Computed values

LDA run on GaAl6P7 (Cm), neutral Al vacancy (site 5 of 6), 42-atom cell (remark: doubtful: the moment doesn't fit the electron count, so bands are partly filled on this k-mesh) finished: net μ_spin per cell = 0.561 Bohr magnetons, largest on-site spin moment = 0.109 Bohr magnetons
GGA-PBEsol run on monoclinic Ag3O4(0 1 0) surface (P21/c), 13.8 Å thick film finished: E_surf = 1.1 J/m^2
SevenNet-0 (machine-learned potential) run on orthorhombic BaCoMnGe2(0 1 0) surface (Fdd2), 8.0 Å thick film finished: E_surf = 0.8 J/m^2
PET-MAD-S 1.6 (machine-learned potential) run on In5PAs4 (R3m) finished: lowest optical-branch frequency at the BZ center (negative for an imaginary mode) = 31.02 cm⁻¹